First-principles data

TiSi3C4 in P3m1, no. 156 by HSE -> calculated band-gap energy 1.6 eV
chalcopyrite copper gallium ditelluride, under uniaxial strain of +3% in the [100] direction by GGA-PBEsol -> softest optical mode frequency at q = 0 (negative if unstable) 55.79 1/cm
LaYV2O8 in I-4, -1% biaxial strain in the (100) plane by HSE -> calculated Eg (direct) 4.498 eV
MgZn3S3Se in Amm2, -3% biaxial strain in the (001) plane, other dimensions held by PBEsol0 -> calculated band-gap energy 3.9 eV
Ca6SeTe5 in C2/m, no. 12 by GGA-PBEsol -> static εr 13
Ga5As4Sb in R3m, no. 160 by PBE0 -> calculated Eg (direct) 1.051 eV
MgTiRhAl in F-43m, no. 216 by HSE -> calculated band-gap energy 1.1 eV
Ni2Te in Cmcm, +1% biaxial strain in the (010) plane by rVV10 -> volume 18 Å^3/atom
Ag4NiAu in P4/mmm, no. 123, keeping the Rh4NiAu lattice by GAM (remark: without LO-TO splitting) -> highest optical phonon frequency at Γ 283 1/cm
Mo2S2SeTe in Cm, no. 8 by HSE06+D3(BJ) -> calculated Eg (direct) 1.768 eV, directionally averaged hole effective mass (harmonic mean) 0.712 m₀, isotropic shear modulus μ (Hill approximation) 54.81 GPa, VRH Young's modulus 130.6 GPa, Poisson's ratio from the Hill-averaged bulk and shear moduli 0.191
NbVN2 in Imm2, no. 44, under uniaxial strain of +1.2% in the [001] direction by GGA-PBEsol -> maximum first-shell Nb–neighbour separation r_max 2.157 angstrom, mean transverse normal strain -0.257 %
Sn2GeSiO8 in Cmmm by TASK -> directionally averaged hole effective mass (harmonic mean) 1.441 m₀